* Ta₃TiMg₃N₈ in R3̄m, rhombohedral: r²SCAN mean density of states in a window of roughly ±0.4 eV centred on EF 0.167 states/eV per atom
* GaHf₅Sb₃ in P6₃/mcm, hexagonal, Sn_Sb, sublattice concentration 1/12: PBEsol mean density of states in a window of roughly ±0.4 eV centred on EF 0.412 states/eV per atom